harmonic transition-state theory on RPBE//rev-vdW-DF2 predicts that CH3N* → CH3* + N* on Ru(10-15) has a log10 kf(200 °C) in s⁻¹ of -0.9, a log10 kf(300 °C) in s⁻¹ of 1.6, a log10 kf(400 °C) in s⁻¹ of 3.4 and a log10 of the reverse rate constant in s⁻¹ at 300 °C, per site at unit coverages of -3.1.
harmonic transition-state theory on RPBE//rev-vdW-DF2 predicts that the surface reaction Al(CH3)2(ads) + MoF6(ads) → Al(CH3)2F(ads) + MoF5(ads) on Mo(111) (remark: a lower minimum lies just before the saddle) has a log10 of the forward rate constant in site⁻¹ s⁻¹ at 200 °C and unit coverages of 10.4, a log10 of the forward rate constant in site⁻¹ s⁻¹ at 300 °C and unit coverages of 10.2 and a log10 of the forward rate constant in site⁻¹ s⁻¹ at 400 °C and unit coverages of 10.1.